Calculated properties

MnFe4Pt3Ni2 in C2/m, Co substituting for Ni, 1 in 6 by BEEF-vdW (remark: doubtful: the result may owe much to the strain of another method's geometry) -> D(E) averaged from about 0.4 eV below to about 0.4 eV above E_F 0.822 states/eV per atom, spin polarization ratio near the Fermi energy -51.07 %, total magnetic moment per cell 54.03 μB, maximum local spin moment 3.482 μB
Mg2Cd3STe4(11-20) surface in R3m, slab thickness = 4.5 Å by HSE06 hybrid DFT -> calculated electronic band gap 3.19 eV
Hf4GeSi in I422, neutral Ge-on-Si antisite, 24-atom cell by SCAN+rVV10 -> D(E) averaged from about 0.4 eV below to about 0.4 eV above E_F 0.413 states/eV per atom
CoAlCl6, Zn substituting for Co in a sheet, 1 in 4 by DFT-LDA (remark: doubtful: it includes the strain energy of another functional's geometry) -> substitution energy 1.38 eV